Computed values

| Compound | Case | Method | Remark | Result |
|---|---|---|---|---|
| the gas-phase reaction MoO2I2 + SiH4 → MoO2HI + SiH3I | - | ωB97M-V//PBE0-D3(BJ) | not checked against measurements | ΔH_rxn at 298 K 54.4 kJ/mol; ΔG_rxn at 298 K and 1 bar 47 kJ/mol; ΔG_rxn at 500 K and 1 bar 40 kJ/mol; ΔG_rxn at 700 K and 1 bar 34 kJ/mol |
| gaseous SiMe2Br | name: bromodimethylsilicon | PBE0-D3(BJ)//ωB97X-D3(BJ) | not checked against measurements | vertical ionization energy 7.82 eV; IP_ad 6.73 eV; vertical EA 0.76 eV; adiabatic electron affinity (AEA) 1.50 eV; anion VDE 2.18 eV |
| reaction Rh(acac)3(g) + 7/2 CH3CH(CH3)OH(g) → Rh(s) + Hacac(g) + 7/2 CH3C(CH3)O(g) + 4 CH3CHO(g) + C2H4(g) | Hacac: acetylacetone (enol), acac: acetylacetonate | r²SCAN+rVV10//rev-vdW-DF2 | this method missed its lab check, putting depositions too far uphill | ΔE_el for the reaction 4.48 eV; free energy of reaction, ΔG_r, at 200 °C and a partial pressure of 1 bar for each gas -0.71 eV; free energy of reaction, ΔG_r, at 300 °C and a partial pressure of 1 bar for each gas -1.65 eV; free energy of reaction, ΔG_r, at 400 °C and a partial pressure of 1 bar for each gas -2.59 eV |
| isolated neutral Mn–Hg diatomic system | lowest electronic state found, relative to the separate atoms | scalar-relativistic MP2 | not checked against measurements | V(r = 1.2 Å) 76.29 eV; V(r = 1.3 Å) 52.36 eV; V(r = 1.4 Å) 36.29 eV; V(r = 1.5 Å) 25.01 eV; V(r = 1.6 Å) 17.18 eV; V(r = 1.8 Å) 8.145 eV |
| second transition state in the aqueous cleavage of the Si-Si bond of Si(SiH3)F2-SiH3 (a cluster model of silicon) by NH3 | 3 further explicit waters, etchant at 1 mol/L, associative path; at this point: Si-Si breaks | ωB97M-V/SMD//B3LYP-D4 | - | Wiberg bond order between the central Si and the leaving Si 0.22; intrinsic atomic orbital (IAO) charge on the Si center 1.48 e; IAO charge on the leaving Si -0.22 e |
| the gas-phase dissociation GeH2Et2⁺ → GeHEt2 + H⁺ | - | ωB97M-V//ωB97X-D3(BJ) | not checked against measurements | dissociation energy at 0 K 8.09 eV |
| bare (110)-oriented tungsten surface | F atom (bonded to W of the surface; one of 2 alike) of reacted SF6 (split into FS (on W) and 5 × F (on W)), coverage 0.88 per nm² | RPBE ΔSCF on r²SCAN+rVV10 geometries | its lab check passed, but had no case like this; other products may be lower | F 1s binding energy (referenced to the Fermi level, calibrated to one measured line) 683.58 eV |
| SnS monolayer (SnS structure type) | at +4% biaxial strain, in a form with no polar shift, on the polar form's lattice | PBEsol | not checked against measurements | total energy with respect to the polar structure 43.78 meV per 4-atom cell |
| BPSG with an atomic ratio B:P:Si = 3:2:14 (modeled as Si28B6P4O75) | one Kr atom, at one cell's bottleneck, in a ring of 5 Si, 1 B, 1 P and 7 O atoms, centred 2.05 Å from the nearest atom of the undisturbed glass, closest contact Kr to O 2.66 Å | r²SCAN+rVV10 | the glass is a bond-switching model | length of the jump through the saddle point 5.0 Å; maximum net host-atom displacement Δr_max for the jump 0.6 Å; energy barrier for that single jump from its higher-energy side at coarser settings 0.76 eV; E_m of that single hop from its lower-energy site (coarser settings) 1.65 eV |
| V_O in TiN(111)/o-Hf0.5Zr0.5O2/TiN(111) with 5.6 excess O/nm² | 8.8 Å from the electrode's outer plane at interface 2, in the orthorhombic Hf0.5Zr0.5O2, at a site bonded to 1 Hf + 2 Zr, 6.3×10¹³ per cm² | LAK | one site in one model; not checked against measurements | ΔE_f at the gate-electrode Fermi level, O2 molecules as reference 6.54 eV; scavenging energy for moving this site's O to an interstitial site inside the electrode (negative = favourable) 8.01 eV; scavenging energy for moving this site's O into an existing N vacancy in the electrode (negative = favourable) 1.70 eV; energy to move O from this site to the nearer interface (negative if favorable) 2.81 eV |
| amorphous In-Ga-Zn oxide (In:Ga:Zn = 2:1:1) | O atom (bonded to 1 In, 1 Ga and 2 Zn; 3.87 Å from the defect) at interstitial H (charge -1; as H on metal; nearest metals In at 1.8 Å, In at 1.9 Å, Ga at 2.8 Å, In at 3.4 Å and Ga at 3.5 Å) | HSE06 on r²SCAN geometries | such values missed their lab check; a learned potential made the glass; usually not the lowest form at this charge | ¹⁷O QCC (C_Q) -2.86 MHz |
| gas-phase dissociation SeH(SMe) → Se(SMe) + H | - | ωB97M-V//ωB97X-D3(BJ) | not checked against measurements | bond strength (BDE, 0 K) 2.76 eV |
| pristine Si(001)(2×1) | band of the wag of H bonded to Ge and Si (mixed with the torsion of GeH2 bonded to Ge; one mode per cell) at the reacting site after the step Ge2H6(g) → Ge2H5* + H* (at neighbouring atoms of two dimers in one row (bare Si and bare Si)), 2.4 nm² cell | PBEsol | not checked against measurements; the product may have lower forms; rough, from few k-points | IR intensity per cell summed over both in-plane directions 18 km/mol |
| adsorbate-free (010) face of NiSi (Miller indices referred to the Pnma cell with b shortest) | reaction [C4H9S]* + HfCl4 → Cl* + [C4H9S]HfCl3 at a full inhibitor layer of butanethiol (bound by BuSH → C4H9S* + H*; 4.4 per nm²), less one molecule per cell,, 1.13 nm² cell | optB88-vdW//r²SCAN+rVV10 | not checked against measurements; from a constrained structure, not a true saddle; the reference layer relaxed to a lower form; the slab has a lower form | E_TS relative to the separated reactants -0.78 eV; reaction barrier from the adsorbed state 0.57 eV |
| gas-phase dissociation Hf(EtCp)(NMe2)2 → Hf(NMe2)2 + EtCp | - | PBE0-D3(BJ)//ωB97X-D3(BJ) | not checked against measurements | bond strength (BDE, 0 K) 4.23 eV |
| gaseous HfH2F2⁻ | doublet, anion of: difluorodihydridohafnium | ωB97X-D3(BJ) | - | Hirshfeld charge of the hafnium atom 0.22 e; Hirshfeld partial charge on each hydrogen atom -0.26 e; Hirshfeld partial charge on each fluorine atom -0.35 e; Hf Hirshfeld spin population 0.91; spin population (Hirshfeld) of each hydrogen atom 0.03; spin population (Hirshfeld) of each fluorine atom 0.02 |